| Formula | Space group | Method | Result |
|---|---|---|---|
| Zr3NiIr2Zn2In | Amm2, #38 | DFT (r2SCAN) | absorptive part of the interband relative permittivity at 3 eV 14; absorptive part of the interband relative permittivity at 5 eV 10 |
| Hf8Zr3 | R-3m | DFT (r2SCAN) | absorptive part of the interband relative permittivity at 0.5 eV 17; absorptive part of the interband relative permittivity at 0.75 eV 22; absorptive part of the interband relative permittivity at 1 eV 31; absorptive part of the interband relative permittivity at 1.25 eV 29; absorptive part of the interband relative permittivity at 1.5 eV 23; absorptive part of the interband relative permittivity at 2 eV 14 |